First-principles data

Task: estimate the rev-vdW-DF2 result for ordered Sn0.5Ge0.5Se in No. 26.
Answer: orientationally averaged effective hole mass (harmonic average) 0.353 m0

Task: estimate the DFT-LDA result for ordered BaI1.25Cl0.75 in No. 6.
Answer: polycrystalline transverse sound velocity 1.563 km/s and Debye temperature (elastic) 159.7 K

Task: estimate the LAK result for a (11-20)-oriented surface of wurtzite AlSb in No. 186 (film thickness 6.5 Å).
Answer: ionization potential (IP) 5.23 eV
Experiment gives AlSb (F-43m) an ionisation energy of 5.2 eV.

Task: estimate the r2SCAN+rVV10 result for RuIr2NiSi8 in No. 65.
Answer: D(E) averaged from about 0.4 eV below to about 0.4 eV above E_F 0.321 states/eV per atom

Q: What does DFT (PBEsol) give for Te-site Bi (BiTe) in ordered Mg0.5Cd0.5Te in No. 115 (site fraction 1/16)?
A: The cell parameter a is 4.588 Å, the c is 6.451 Å, the average distance from the impurity site to the 4 nearest atoms is 2.828 Å and the change in average atomic volume is 0.464 %.

Task: estimate the DFT (PBEsol) result for the (001) surface of YP in Fm-3m (16.8 Å film).
Answer: mean distance to the closest neighbouring atom 2.772 Å, geometric slab thickness excluding atomic radii 14.10 Å and smallest interatomic separation 2.719 Å

Task: estimate the SevenNet-0 (machine-learned potential) result for MoW2Re in No. 40.
Answer: polycrystalline transverse sound velocity 2.211 km/s and Debye temperature (elastic) 295.2 K

Q: What does DFT (PBE) give for a (11-20)-oriented surface of CuSi2P3 in No. 156 (film thickness 3.8 Å)?
A: The mean distance to the closest neighbouring atom is 2.187 Å, the geometric slab thickness excluding atomic radii is 3.018 Å and the smallest interatomic separation is 2.146 Å.

Q: What does RPBE give for the (110) surface of FeRu in P4/mmm (9.1 Å film) (remark: doubtful)?
A: The electron work function is 4.68 eV.

Task: estimate the DFT (PBE) result for a (1 1 1)-oriented surface of fcc Pd (film thickness 11.4 Å).
Answer: D(E) averaged from about 0.2 eV below to about 0.2 eV above E_F 2.312 states/eV per atom

Q: What does SevenNet-l3i5 (machine-learned potential) give for a neutral N vacancy (site 1 of 2) in Li16Nb2N8O in R-3 (27-atom cell, from the pure elements)?
A: The E_f is 4.23 eV.

Q: What does HSE06@PBE give for an atomically thin sheet of MoW2S6 in No. 8 (N = 2 layers) (remark: doubtful)?
A: The ionization potential (IP) is 5.60 eV.

Task: estimate the DFT-LDA result for a (11-20)-oriented surface of CaAlAs in No. 156 (film thickness 9.9 Å) (remark: doubtful: it includes the strain energy of another functional's geometry).
Answer: surface formation energy 0.91 J m⁻²

Task: estimate the DFT (PBEsol) result for a (110) film of GeNiSi (about 8 Å thick, with Ti for the outermost Si).
Answer: mean distance to the closest neighbouring atom 2.335 Å, z_max − z_min of the atomic positions 6.154 Å and first-neighbor distance from a substitutional site to the film's host atoms 2.435 Å

Q: What does DFT (PBE) give for C-site P (PC) (next to 6 Ta) in HfTa4C5 in No. 12 (site fraction 1/15) (remark: doubtful: it includes the strain energy of another functional's geometry)?
A: The substitution energy is 1.67 eV.

Q: What does r2SCAN+D4 give for a (1 1 0)-oriented surface of CsCl-type RbI in No. 221 (film thickness 18.5 Å)?
A: The CBM depth below vacuum is 1.19 eV.
As measured, RbI (Fm-3m) has an electron affinity of 1.2 eV.

Q: What does DFT (PBE) give for the (11-20) surface of Li2TaNbO6 in R-3 (10.4 Å film) (remark: doubtful: the cells may differ in a second way, such as a distortion that only some of them made, so their differences needn't come from the stated change)?
A: The calculated direct band gap is 3.281 eV.

Task: estimate the DFT (PBEsol) result for a (110)-oriented film of BAs (thickness of about 14 Å, with substitution of the outermost As by P).
Answer: mean distance to the closest neighbouring atom 2.021 Å, z_max − z_min of the atomic positions 11.77 Å and first-neighbor distance from a substitutional site to the film's host atoms 1.958 Å

Task: estimate the DFT (PBE) result for Sb-site Ge (GeSb) in ordered AlSb0.75P0.25 in No. 215 (site fraction 1/12).
Answer: cell parameter a 6.016 Å, average distance from the impurity site to the 4 nearest atoms 2.490 Å and change in average atomic volume -1.375 %

Task: estimate the DFT (PBE) result for a neutral Nb monovacancy (VNb) (8-fold site) in Mn5Si3-type Nb5Si3 (32-site supercell).
Answer: D(E) averaged from about 0.4 eV below to about 0.4 eV above E_F 0.753 states/eV per atom

Q: What does optB86b-vdW give for cotunnite (PbCl2) in Pnma?
A: The calculated direct band gap is 3.970 eV.
In experiments on it, the band gap is 4.86 eV (orthorhombic, 5 K, from n=1 and n=2 excitons, assumed hydrogenic, exciton series).

Task: estimate the DFT-LDA result for a (11-20)-oriented surface of Mo3CrN4 in No. 187 (film thickness 5.6 Å) (remark: doubtful).
Answer: electron work function 4.68 eV

Q: What does rigid-ion Morse (force field) give for Mg3ZnGe4O12 in No. 5?
A: The volume per atom is 11.4 A^3/atom.

Q: What does PBEsol+U give for a (1 0 0)-oriented surface of WTiO4 in No. 119 (film thickness 5.9 Å)?
A: The electron work function is 4.34 eV.